{"compound": "the reaction IrCp(CO)2* → Ir(CO)2* + (Cp)* on Ir(111) precovered with 1.9 (Cp) per nm²", "system": "1.61 nm² cell", "method": "harmonic transition-state theory on optB88-vdW//rev-vdW-DF2", "remark": "the same calculation in rev-vdW-DF2 missed its lab check on clean surfaces' barriers; an adsorbate's ring lies on the surface, and has nearly left its metal; the layer has a lower arrangement that the search missed; may be too fast, as any rise to the separated fragments isn't counted", "log10 of the forward rate constant in s⁻¹ (200 °C)": 7.8, "log10 of the forward rate constant in s⁻¹ (300 °C)": 8.9, "log10 of the forward rate constant in s⁻¹ (400 °C)": 9.7}
{"compound": "gas-phase oxidative addition of CH4 to Co(CO)3 to form CoH(CH3)(CO)3", "method": "PW6B95-D3(BJ)//ωB97X-D3(BJ)", "remark": "the same calculation in ωB97M-V missed its lab check on transition metals' reaction enthalpies; a species has a lower, rearranged form", "reaction enthalpy at 298 K [kJ/mol]": 90.1}
{"compound": "Si3N4 on the polar planes of GaN", "system": "N atom (bonded to 4 Si at 1.82 to 2.02 Å; 4.6 Å from the defect's centre; 5.5 Å into the amorphous Si3N4 from the interface at the N face (000-1) of GaN) at an N vacancy (charge +3; 5.1 Å into the amorphous Si3N4 from the interface at the Ga face (0001) of GaN) in a stack", "method": "r²SCAN ΔSCF on HSE06 geometries", "remark": "atoms' shifts narrowly missed their lab check; one small model of the interface; includes a wider rearrangement of the stack; a lower structure may be missing; includes this model's interface dipole", "core-level N 1s binding-energy shift (relative to the mean line inside the GaN without the defect) [eV]": 2.08}
{"compound": "Si dangling bond back-bonded to three Si atoms near the Al2O3/Si(001) interface", "system": "0.5 Å into the Si from interface 2, the lower (001) face of Si against Al2O3, total charge 0, reaction: among the atoms of Si• + HCl, a step that breaks O-H", "method": "HSE06", "remark": "one path at one site in one model; an end point may not be fully relaxed; the path dips below its end; not checked against measurements", "energy of the final state relative to the neutral dangling bond alone and HCl in the gas [eV]": 0.59}
{"compound": "gas-phase reaction WF6 + CH3CH2OH → W(CH3CH2O)F5 + HF", "method": "transition-state theory with Eckart tunneling on CCSD(T)//ωB97X-D3(BJ)", "remark": "the same calculation in ωB97M-V missed its lab check on rates; its basis overbinds saddles with such heavy atoms, so the barrier is probably too low", "log10 of the rate constant in cm³ molecule⁻¹ s⁻¹ (100 °C, high-pressure limit)": -21.2, "log10 of the rate constant in cm³ molecule⁻¹ s⁻¹ (200 °C, high-pressure limit)": -19.8, "log10 of the rate constant in cm³ molecule⁻¹ s⁻¹ (300 °C, high-pressure limit)": -18.9, "log10 of the rate constant in cm³ molecule⁻¹ s⁻¹ (400 °C, high-pressure limit)": -18.2}
{"compound": "interstitial H in amorphous SnO2", "system": "mean over sites", "method": "HSE06 + transition-state theory with r²SCAN prefactors", "remark": "a learned potential made the glass; not checked against measurements; only 6 of 18 sites gave a value; in r2SCAN it would probably ionise first at some sites", "log10 of the lowest-barrier hop's rate per second (charge -1, H moves among the metals, at 100 °C)": 2.0, "log10 of the lowest-barrier hop's rate per second (charge -1, H moves among the metals, at 250 °C)": 5.1, "log10 of the lowest-barrier hop's rate per second (charge -1, H moves among the metals, at 400 °C)": 6.8}
{"compound": "zinc-blende CdTe", "system": "Ru incorporated on the Cd sublattice, overall spin moment 0 μB when the defect charge is +2, 1 μB when it is +1", "method": "r2SCAN", "remark": "such barriers missed their lab check, and real ones can be far lower", "Marcus capture barrier (electron capture at charge +2) [eV]": 0.74, "classical capture barrier from the configuration-coordinate curves (hole capture at charge +1) [eV]": 0.01, "Marcus capture barrier (hole capture at charge +1) [eV]": 0.01}
{"compound": "gaseous Zr(OMe)4(OMe2)", "system": "name: (dimethyl ether)tetramethoxozirconium", "method": "ωB97X-D3(BJ)", "shortest Zr-O distance (center to ligand) [Å]": 1.933, "longest Zr-O distance (center to ligand) [Å]": 2.410, "smallest O-Zr-O angle [degrees]": 78, "largest O-Zr-O angle [degrees]": 175}